DFT results

DFT-HSE06 gives Tl2ZrBr5I (space group I4mm) (on the lattice of Cs2ZrBr5I) a calculated smallest direct gap of 3.176 eV.

DFT-HSE06 gives Al₃As₂In₂P₃ (space group R3m, No. 160) (at the lattice parameters of In₂Ga₃P₃As₂) a calculated smallest direct gap of 1.835 eV.

In the lab, unstrained In2O3 (cubic, Ia-3) shows a band gap of 2.8 eV (direct). MS-PBEl gives Rh2O3(II)-type indium(III) oxide (ε_biax = +4.5% in the (001) plane, all other strains zero) a calculated smallest direct gap of 0.759 eV.

DFT-HSE06 gives Cd₅OSe₄ (space group I4̄m2, No. 119) (at the lattice parameters of Cd₅OS₄) a calculated smallest direct gap of 1.445 eV.